DFT results

Al6P2As3Sb (No. 115); DFT (r2SCAN) (remark: doubtful); effective mass of electrons 0.36 m_e
RbSr2O6At (No. 148); hybrid DFT (HSE06); effective mass of electrons 0.66 m_e
SbOCl2Br (C2/m); rVV10; effective mass of electrons 0.76 m_e
Y4Te3Se3S (No. 5); DFT (r2SCAN); effective mass of electrons 0.50 m_e
CsLi2VO4 (No. 121); DFT-PBEsol; effective mass of electrons 2.89 m_e
SrCaNI (P-3m1); vdW-DF-cx; effective mass of electrons 0.67 m_e
Cs3KRb2Au3Cl3 (No. 8); optB88-vdW; effective mass of electrons 0.44 m_e
H2HgF4 (No. 12); r2SCAN+D3(BJ) (remark: doubtful: two programs disagree under rVV10); effective mass of electrons 0.65 m_e